Simulation summary

A-type La2O3, substitutional tin impurity at the lanthanum site (SnLa), charge -2, spin 1/2, about C1 symmetry, nucleus: La with 7 O at 2.32 to 2.81 Å, 4.03 Å from the atom with the most spin, mean of 2 alike; PBEsol on HSE06 geometries (remark: this charge is never the stable one; the isotropic part lacks core polarization); isotropic part of the ¹³⁹La hyperfine tensor 19.0 MHz; ¹³⁹La dipolar hyperfine term A_dip (A∥ = A_iso + 2A_dip) 2.47 MHz